## Al at the Σ9 (114)[1-10] symmetric tilt grain boundary in bcc Mo, substituting for Mo, 4.75 solute atoms per nm²
r²SCAN results
minimum Al-Mo distance: 2.58 Å
Bader-analysis charge state of the aluminum solute (negative = electrons gained): 1.18 e
segregation-induced normal expansion of the grain boundary, relative to the undecorated boundary: -0.16 Å